Simulation summary

Crystal & Case & Theory & Remark & Initial-state O 1s core-level binding energy shift relative to the O average in the defect-free film [eV] & Initial-state O 1s core-level shift (CLS) from the same atom's binding energy in the pristine structure [eV] \\
\hline
amorphous In-Ga-O with In:Ga = 3:1 & O atom (bonded to 3 In; 2.54 Å from the defect) at an O vacancy with one H 2.3 Å away (charge -1; as H on metal; the missing O was bonded to 4 In; the metals nearest to the vacant site are Ga at 1.6 Å, In at 2.2 Å, In at 2.3 Å, In at 2.6 Å and In at 3.7 Å) & DFT (r2SCAN) & not checked against measurements; a learned potential made the glass; it may ionize in a larger cell; metals trap two of the electrons, and in HSE06 such forms are almost never as stable as charge +1; without the cell's charged background, about 0.2 eV higher per unit of positive charge; with the core hole its sign may differ & 0.00 & 0.30 \\
amorphous Ga-Zn-O with Ga:Zn = 5:1 & O atom (bonded to 3 Ga; 2.82 Å from the defect) at an O vacancy holding one H (charge -1; as H on metal; the missing O was bonded to 3 Ga; nearest metals Ga at 1.6 Å, Ga at 1.7 Å, Ga at 2.1 Å, Ga at 3.2 Å and Ga at 3.6 Å) & DFT (r2SCAN) & not checked against measurements; a learned potential made the glass; metals trap two of the electrons; without the cell's charged background, about 0.2 eV higher per unit of positive charge; with the core hole its sign may differ & -0.36 & -0.17 \\
low-density a-InGaZnO$_4$ (ρ = 5.53 g/cm³) & O atom (bonded to 2 In, 1 Ga and 1 Zn; 3.93 Å from the defect) at an O vacancy with one H 2.7 Å away (charge -1; as H on metal; the missing O was bonded to 2 In and 1 Zn; the metals nearest to the vacant site are Zn at 1.7 Å, In at 1.7 Å, In at 2.3 Å, Zn at 3.2 Å and In at 3.3 Å) & DFT (r2SCAN) & not checked against measurements; a learned potential made the glass; metals trap two of the electrons, and in HSE06 such forms are almost never as stable as charge +1; without the cell's charged background, about 0.2 eV higher per unit of positive charge; with the core hole its sign may differ & 0.66 & -0.05 \\
amorphous InGaZnO_x (In/Ga/Zn molar ratio 1/2/1) & O atom (bonded to 3 Ga; 2.05 Å from the defect) at an O vacancy (charge 0; the missing O was bonded to 1 In and 3 Ga; nearest metals Ga at 1.4 Å, In at 2.0 Å, Ga at 2.3 Å, Ga at 2.6 Å and Ga at 3.5 Å) & DFT (r2SCAN) & not checked against measurements; a learned potential made the glass; with the core hole its sign may differ & 0.34 & 0.44 \\
amorphous Ga-Zn-O with Ga:Zn = 1:5 & O atom (bonded to 4 Zn; 2.99 Å from the defect) at interstitial H (charge +1; as a hydroxyl; nearest metals Zn at 2.5 Å, Zn at 2.5 Å, Zn at 2.6 Å, Zn at 2.8 Å and Zn at 2.9 Å) & DFT (r2SCAN) & not checked against measurements; a learned potential made the glass; includes a lasting rearrangement of the glass; without the cell's charged background, about 0.2 eV higher per unit of positive charge; with the core hole its sign may differ & -0.33 & -0.04 \\
amorphous InGaZnO_x (In/Ga/Zn molar ratio 1/4/1) & O atom (bonded to 2 Ga and 1 Zn; 2.69 Å from the defect) at an O vacancy (charge +2; the missing O was bonded to 1 In, 1 Ga and 1 Zn; nearest metals Ga at 2.4 Å, Zn at 2.6 Å, In at 2.6 Å, Ga at 2.8 Å and Ga at 2.9 Å) & DFT (r2SCAN) & not checked against measurements; a learned potential made the glass; without the cell's charged background, about 0.2 eV higher per unit of positive charge; with the core hole its sign may differ & -0.10 & 0.55 \\
amorphous InGaZnO_x (In/Ga/Zn molar ratio 2/1/3) & O atom (neighbours Zn at 1.98 Å (which has 4 O), Zn at 2.00 Å (5 O), Zn at 2.08 Å (4 O), In at 2.18 Å (5 O); 2.71 Å from the defect) at an O vacancy (charge +2; the missing O was bonded to 2 In and 1 Zn; nearest metals Zn at 2.3 Å, In at 2.3 Å, In at 2.8 Å, In at 3.1 Å and In at 3.2 Å) & DFT (r2SCAN) & not checked against measurements; a learned potential made the glass; without the cell's charged background, about 0.2 eV higher per unit of positive charge; with the core hole its sign may differ & 0.05 & 0.31 \\
amorphous InGaZnO_x (In/Ga/Zn molar ratio 2/1/2) & O atom (bonded to 2 In, 1 Ga and 1 Zn; 3.35 Å from the defect) at interstitial H (charge -1; as a hydroxyl; nearest metals In at 2.7 Å, Zn at 2.7 Å, Zn at 2.7 Å, Ga at 2.9 Å and Zn at 3.0 Å) & DFT (r2SCAN) & not checked against measurements; a learned potential made the glass; metals trap two of the electrons, and in HSE06 such forms are almost never as stable as charge +1; includes a lasting rearrangement of the glass; without the cell's charged background, about 0.2 eV higher per unit of positive charge; with the core hole its sign may differ & -0.31 & 0.04 \\
amorphous In-Ga-O with In:Ga = 2:1 & O atom (bonded to 4 In; to 3 In and 1 Ga without the defect; 3.67 Å from the defect) at an O vacancy (charge +2; the missing O was bonded to 2 In and 1 Ga; nearest metals In at 2.0 Å, In at 2.1 Å, Ga at 2.4 Å, In at 2.9 Å and Ga at 3.4 Å) & DFT (r2SCAN) & not checked against measurements; a learned potential made the glass; includes a lasting rearrangement of the glass; without the cell's charged background, about 0.2 eV higher per unit of positive charge; with the core hole its sign may differ & -0.20 & -0.17 \\
amorphous In-Zn-O with In:Zn = 1:2 & O atom (bonded to 1 In and 2 Zn; 3.15 Å from the defect) at interstitial H (charge -1; as a hydroxyl; nearest metals Zn at 2.5 Å, Zn at 2.6 Å, Zn at 2.6 Å, In at 2.7 Å and In at 2.7 Å) & DFT (r2SCAN) & not checked against measurements; a learned potential made the glass; it may ionize in a larger cell; metals trap two of the electrons, and in HSE06 such forms are almost never as stable as charge +1; includes a lasting rearrangement of the glass; without the cell's charged background, about 0.2 eV higher per unit of positive charge; with the core hole its sign may differ & -0.06 & -0.04 \\
amorphous In-Zn oxide (In:Zn = 5:1) & O atom (bonded to 4 In; 3.52 Å from the defect) at an O vacancy holding one H (charge -1; as H on metal; the missing O was bonded to 3 In; nearest metals In at 1.7 Å, In at 1.9 Å, In at 2.3 Å, Zn at 3.0 Å and In at 3.8 Å) & DFT (r2SCAN) & not checked against measurements; a learned potential made the glass; it may ionize in a larger cell; metals trap two of the electrons, and in HSE06 such forms are almost never as stable as charge +1; without the cell's charged background, about 0.2 eV higher per unit of positive charge; with the core hole its sign may differ & 0.05 & 0.03 \\
amorphous InGaZnO_x (In/Ga/Zn molar ratio 2/3/1) & O atom (bonded to 1 In and 2 Ga; 3.93 Å from the defect) at interstitial H (charge -1; as H on metal; nearest metals Ga at 1.6 Å, Ga at 2.3 Å, Ga at 2.5 Å, Ga at 2.7 Å and Ga at 3.0 Å) & DFT (r2SCAN) & not checked against measurements; a learned potential made the glass; usually not the lowest form at this charge; without the cell's charged background, about 0.2 eV higher per unit of positive charge; with the core hole its sign may differ & -0.54 & -0.02 \\
amorphous InGaZnO_x (In/Ga/Zn molar ratio 3/1/1) & O atom (bonded to 1 In, 2 Ga and 1 Zn; 3.68 Å from the defect) at an O vacancy with one H 3.6 Å away (charge -1; as H on metal; the missing O was bonded to 2 In and 1 Zn; the metals nearest to the vacant site are In at 1.6 Å, In at 2.1 Å, In at 2.2 Å, Zn at 2.6 Å and Zn at 3.1 Å) & DFT (r2SCAN) & not checked against measurements; a learned potential made the glass; it may ionize in a larger cell; metals trap two of the electrons, and in HSE06 such forms are almost never as stable as charge +1; without the cell's charged background, about 0.2 eV higher per unit of positive charge; with the core hole its sign may differ & 0.16 & 0.02 \\
amorphous InGaZnO_x (In/Ga/Zn molar ratio 3/2/1) & O atom (bonded to 3 In and 1 Zn; 2.86 Å from the defect) at an O vacancy holding one H (charge +1; as H on metal; the missing O was bonded to 2 In, 1 Ga and 1 Zn; nearest metals In at 2.0 Å, In at 2.1 Å, Ga at 2.7 Å, Zn at 2.9 Å and Zn at 3.0 Å) & DFT (r2SCAN) & not checked against measurements; a learned potential made the glass; without the cell's charged background, about 0.2 eV higher per unit of positive charge; with the core hole its sign may differ & -0.18 & -0.28 \\
amorphous Ga-Zn oxide (Ga:Zn = 2:1) & O atom (bonded to 2 Ga and 1 Zn; 3.27 Å from the defect) at interstitial H (charge -1; as H on metal; nearest metals Zn at 1.6 Å, Zn at 1.7 Å, Zn at 2.8 Å, Ga at 3.0 Å and Zn at 3.1 Å) & DFT (r2SCAN) & not checked against measurements; a learned potential made the glass; usually not the lowest form at this charge; without the cell's charged background, about 0.2 eV higher per unit of positive charge; with the core hole its sign may differ & 0.14 & 0.04 \\
amorphous Ga-Zn-O with Ga:Zn = 1:2 & O atom (bonded to 1 Ga and 3 Zn; 3.21 Å from the defect) at interstitial H (charge +1; as a hydroxyl; nearest metals Zn at 2.2 Å, Ga at 2.5 Å, Zn at 2.5 Å, Zn at 2.9 Å and Ga at 3.0 Å) & DFT (r2SCAN) & not checked against measurements; a learned potential made the glass; without the cell's charged background, about 0.2 eV higher per unit of positive charge; with the core hole its sign may differ & 0.03 & 0.05 \\